DFT results

r²SCAN on HSE06 geometries gives In on Hf's site next to Sc on Hf's site in monoclinic HfO2 (P21/c) (charge -1, spin 1/2, about C1 symmetry) (remark: a lower, rearranged state exists) a total hafnium spin population of -0.02 electrons, a total indium spin population of 0.00 electrons, a total oxygen spin population of 1.03 electrons and a total scandium spin population of -0.01 electrons.